{"formula": "CaPd5Au7", "sg": "Imm2", "xc": "r²SCAN", "Re(ε) at 633 nm": -5.0, "optical dielectric constant (imaginary part, 633 nm)": 15}
{"formula": "La2PtCu3", "sg": "Pmm2", "xc": "r²SCAN", "Re(ε) at 633 nm": -3.4, "optical dielectric constant (imaginary part, 633 nm)": 8.9}
{"formula": "MgNiRh4Al2", "sg": "P4/mmm", "xc": "r²SCAN", "Re(ε) at 633 nm": -3.3, "optical dielectric constant (imaginary part, 633 nm)": 26}
{"formula": "La3SeS3", "sg": "R-3", "xc": "r2SCAN+rVV10", "Re(ε) at 633 nm": 5.5, "optical dielectric constant (imaginary part, 633 nm)": 1.1}
{"formula": "C15 LuNi2", "xc": "r²SCAN", "Re(ε) at 633 nm": -4.6, "optical dielectric constant (imaginary part, 633 nm)": 26}
{"formula": "ScTiTe4", "sg": "P2/m", "xc": "r2SCAN+rVV10", "Re(ε) at 633 nm": 1.2, "optical dielectric constant (imaginary part, 633 nm)": 9.9}
{"formula": "Mg2Pd8Ga", "sg": "C2/m", "xc": "r²SCAN", "Re(ε) at 633 nm": -7.5, "optical dielectric constant (imaginary part, 633 nm)": 19}
{"formula": "BaAu3As3", "sg": "Pm-3n", "xc": "r2SCAN+rVV10", "Re(ε) at 633 nm": 4.1, "optical dielectric constant (imaginary part, 633 nm)": 25}
{"formula": "ZrPt2Zn2", "sg": "P21/m", "xc": "r²SCAN", "Re(ε) at 633 nm": 4.8, "optical dielectric constant (imaginary part, 633 nm)": 19}
{"formula": "Zr2AuAl2", "sg": "P4/mbm", "xc": "r²SCAN", "Re(ε) at 633 nm": 8.0, "optical dielectric constant (imaginary part, 633 nm)": 24}
{"formula": "La2RuAg", "sg": "Fm-3m", "xc": "r²SCAN", "Re(ε) at 633 nm": -0.74, "optical dielectric constant (imaginary part, 633 nm)": 22}
{"formula": "Y4Sb2TeSe", "sg": "P2/m", "xc": "r2SCAN+rVV10", "Re(ε) at 633 nm": 6.3, "optical dielectric constant (imaginary part, 633 nm)": 4.3}
{"formula": "La4Mg5Ge6", "sg": "Cmc21", "xc": "r²SCAN", "Re(ε) at 633 nm": 13, "optical dielectric constant (imaginary part, 633 nm)": 23}
{"formula": "La8GeSe3S4", "sg": "R-3m", "xc": "r2SCAN+rVV10", "Re(ε) at 633 nm": 0.21, "optical dielectric constant (imaginary part, 633 nm)": 4.7}
{"formula": "La2Ni4InSn3", "sg": "P-4m2", "xc": "r²SCAN", "Re(ε) at 633 nm": -1.6, "optical dielectric constant (imaginary part, 633 nm)": 13}
{"formula": "SrCaN", "sg": "C2/m", "xc": "r2SCAN+rVV10", "Re(ε) at 633 nm": 6.4, "optical dielectric constant (imaginary part, 633 nm)": 3.2}
{"formula": "Bi2SbSe4", "sg": "C2/m", "xc": "r2SCAN+rVV10", "Re(ε) at 633 nm": 16, "optical dielectric constant (imaginary part, 633 nm)": 16}
{"formula": "BaPd2InSn", "sg": "P4/nmm", "xc": "r²SCAN", "Re(ε) at 633 nm": -8.8, "optical dielectric constant (imaginary part, 633 nm)": 12}
{"formula": "LaNiRuSi2", "sg": "I-4m2", "xc": "r²SCAN", "Re(ε) at 633 nm": 3.5, "optical dielectric constant (imaginary part, 633 nm)": 16}
{"formula": "Sc2IrPt", "sg": "Fm-3m", "xc": "r²SCAN", "Re(ε) at 633 nm": -8.0, "optical dielectric constant (imaginary part, 633 nm)": 7.4}
{"formula": "Sr2TiRuO6", "sg": "P4/mmm", "xc": "r²SCAN", "Re(ε) at 633 nm": 7.8, "optical dielectric constant (imaginary part, 633 nm)": 0.66}
{"formula": "Rh4GaAs", "sg": "Pmc21", "xc": "r²SCAN", "Re(ε) at 633 nm": -2.8, "optical dielectric constant (imaginary part, 633 nm)": 26}
{"formula": "ScRu2Al", "sg": "Imm2", "xc": "r²SCAN", "Re(ε) at 633 nm": 6.3, "optical dielectric constant (imaginary part, 633 nm)": 23}
{"formula": "La6NiRuIn2", "sg": "R-3", "xc": "r²SCAN", "Re(ε) at 633 nm": -2.4, "optical dielectric constant (imaginary part, 633 nm)": 22}
{"formula": "Mg8Sb", "sg": "I4/mmm", "xc": "r²SCAN", "Re(ε) at 633 nm": -24, "optical dielectric constant (imaginary part, 633 nm)": 13}
{"formula": "LaPd8Al4", "sg": "I4/mmm", "xc": "r²SCAN", "Re(ε) at 633 nm": -5.7, "optical dielectric constant (imaginary part, 633 nm)": 19}
{"formula": "MgAg2Ga", "sg": "P4/mmm", "xc": "r²SCAN", "Re(ε) at 633 nm": -11, "optical dielectric constant (imaginary part, 633 nm)": 16}
{"formula": "Ba6O3NF2", "sg": "C2/m", "xc": "r²SCAN", "Re(ε) at 633 nm": 2.8, "optical dielectric constant (imaginary part, 633 nm)": 0.82}
{"formula": "V6AlAs", "sg": "Pm-3", "xc": "r²SCAN", "Re(ε) at 633 nm": -0.14, "optical dielectric constant (imaginary part, 633 nm)": 31}
{"formula": "YCuZnGe2", "sg": "I-4m2", "xc": "r²SCAN", "Re(ε) at 633 nm": 3.0, "optical dielectric constant (imaginary part, 633 nm)": 18}
{"formula": "RhPdBi", "sg": "P4/nmm", "xc": "r²SCAN", "Re(ε) at 633 nm": -7.6, "optical dielectric constant (imaginary part, 633 nm)": 24}
{"formula": "BaAgSn3", "sg": "I4mm", "xc": "r²SCAN", "Re(ε) at 633 nm": -0.18, "optical dielectric constant (imaginary part, 633 nm)": 21}